Compound	Space group	Case	Functional	Remark	Result
PtMn	P4/mmm	+1.5% biaxial strain in the (110) plane	LDA (VWN)	-	net spin moment 0.00 Bohr magnetons per atom
CsC2O2	C2/m	uniaxially strained by +2.4% along [010]	HSE06	-	calculated E_gap 4.23 eV
LiSrAs	P63/mmc	-	r2SCAN	-	electron effective mass 0.43 m_e
GaLa2Si3	C2	-	vdW-DF2	-	volume per atom 24.2 A^3/atom
SnPb2CaTe4	P4/mmm	+2.4% biaxial (001) strain at constant perpendicular cell length	LDA	-	strain energy E_s 14.38 meV per atom; average in-plane normal stress (+ tensile, − compressive) 2.845 GPa
Ga3Al2P2Sb3	R3m	-	HSE06	doubtful: it includes the strain energy of another functional's geometry	formation energy -0.32 eV/atom
Sn3CdO4	Amm2	under biaxial strain of +2% in the (001) plane	rVV10	-	lowest optical phonon frequency at Γ (imaginary shown as negative) 63.40 cm^-1
NiYGe2	R-3m	-	PBEsol	-	Debye temperature Θ_D from the average sound velocity 346.7 K
InRbO2	R3m	-	r2SCAN	doubtful	hole conductivity effective mass (directional harmonic mean) 1.888 m_e
Rh2BaGeAs	I4mm	-	r2SCAN	-	a-axis lattice constant 4.095 Å; unit cell dimension c 12.90 Å; theoretical density 7.534 g/cm³; avg. NN distance r_NN 2.634 Å; smallest first-neighbour distance of barium 3.444 Å; longest center-to-vertex distance in the Ba coordination polyhedron 4.095 Å
AuCsS3	C2/c	-	HSE06	-	lowest optical phonon frequency at Γ (imaginary shown as negative) 15.43 cm^-1
K2Li3I5	C2/m	-	r²SCAN+D3(BJ)	-	electron effective mass 0.32 m_e
CsAsTe2	R3m	-	AK13	-	calculated smallest direct gap 1.672 eV
V6Pd2CuAu	Amm2	-	PBEsol	doubtful: it relaxed to a cell whose proportions differ from the given one's by over 8%	density of states N(E) averaged over approximately E_F ± 0.4 eV 0.877 states/eV per atom; G_H 54.20 GPa; Young's modulus (Voigt–Reuss–Hill average) 149.0 GPa; highest Γ-point phonon frequency of the simulation cell 319.0 cm^-1; alloy formation enthalpy from the I4mm parent compounds V3PdCu and V3PdAu 11.48 meV per atom; Hill-averaged Poisson ratio 0.375
Rh2MgCa2	Immm	-	PBEsol+DMFT	-	calculated E_gap 0.00 eV
Ga2Te2S3	C2/m	-	rVV10	doubtful: the cell and its end members may not have kept one structure	alloy formation enthalpy from the C2/m parent compounds Ga2Te5 and Ga2S5 -9.883 meV per atom